Simulation summary

| Formula | Space group | Theory | Remark | Result |
|---|---|---|---|---|
| cubic platinum dialuminide | Fm-3m | DFT-r2SCAN | not checked against measurements | area-normalized bulk ballistic conductance G_bal/A along [011] at 300 K 0.890 ×10¹⁵ S/m² |
| HfN | Fm-3m | RPBE on rescaled r²SCAN geometries | not checked against measurements | area-normalized bulk ballistic conductance G_bal/A along [110] at 300 K 1.13 ×10¹⁵ S/m² |